Simulation summary

[DFT-LDA] HfTa3Zn8 (P3m1): near-Fermi-level density of states (DOS, window half-width ≈ 0.4 eV) = 0.756 states/eV per atom
[M06-SX] GeSi3C3Sn (P3m1): near-Fermi-level density of states (DOS, window half-width ≈ 0.4 eV) = 0.078 states/eV per atom
[DFT (r2SCAN)] Mn3Al2B2 (Cmmm, no. 65), spins alternating (100) planes: near-Fermi-level density of states (DOS, window half-width ≈ 0.4 eV) = 0.436 states/eV per atom, maximum spin magnetic moment on a single atom = 2.978 μ_B, energy relative to the FM-initialized state = 13.31 meV per Mn atom
[TASK] In5GaAl2N4Sb4 (Pm, no. 6): near-Fermi-level density of states (DOS, window half-width ≈ 0.4 eV) = 0.174 states/eV per atom
[optPBE-vdW] RhNiCu2Al4 (Imma, no. 74): near-Fermi-level density of states (DOS, window half-width ≈ 0.4 eV) = 0.301 states/eV per atom
[HISS] Nb4Mo2Si3Ge (Imma): near-Fermi-level density of states (DOS, window half-width ≈ 0.4 eV) = 0.442 states/eV per atom
[DFT (r2SCAN)] TaRuCoGa (F-43m): near-Fermi-level density of states (DOS, window half-width ≈ 0.4 eV) = 0.359 states/eV per atom, spin polarisation of the electronic states near the Fermi level = 93.36 %, maximum spin magnetic moment on a single atom = 1.106 μ_B
[optPBE-vdW] SbGaN2 (P-3m1, no. 164): near-Fermi-level density of states (DOS, window half-width ≈ 0.4 eV) = 0.184 states/eV per atom
[SCAN] W2IrRh3Al2 (Fmm2): near-Fermi-level density of states (DOS, window half-width ≈ 0.4 eV) = 0.295 states/eV per atom
[DFT-LDA] Sb3Ga3N5As (P3m1, no. 156), at 2 GPa: near-Fermi-level density of states (DOS, window half-width ≈ 0.4 eV) = 0.225 states/eV per atom
[M11-L] HfV3Co4Si4 (Pm, no. 6): near-Fermi-level density of states (DOS, window half-width ≈ 0.4 eV) = 0.569 states/eV per atom
[vdW-DF3-opt1] HfZr3Zn2Al6 (R3m): near-Fermi-level density of states (DOS, window half-width ≈ 0.4 eV) = 0.510 states/eV per atom
[r2SCAN+SOC] Ti2PtSiGe (Immm, no. 71) (remark: doubtful: the average over energy may be far from the value at the Fermi level itself, and can even change the other way): near-Fermi-level density of states (DOS, window half-width ≈ 0.4 eV) = 0.601 states/eV per atom
[hybrid DFT (HSE06)] Nb3VSi2Sn2 (P-6m2, no. 187) (remark: doubtful): near-Fermi-level density of states (DOS, window half-width ≈ 0.4 eV) = 0.282 states/eV per atom
[DFT (r2SCAN)] Pt4CoCuAl6 (I4/mmm, no. 139), +1% biaxial strain in the (001) plane, other dimensions held: near-Fermi-level density of states (DOS, window half-width ≈ 0.4 eV) = 0.344 states/eV per atom, elastic strain energy = 3.175 meV per atom, mean biaxial stress (tension positive) = 3.694 GPa
[vdW-DF-C09] Ni2CuAuSe8 (C2/m, no. 12), on the lattice of Ni2CuAuTe8: near-Fermi-level density of states (DOS, window half-width ≈ 0.4 eV) = 0.535 states/eV per atom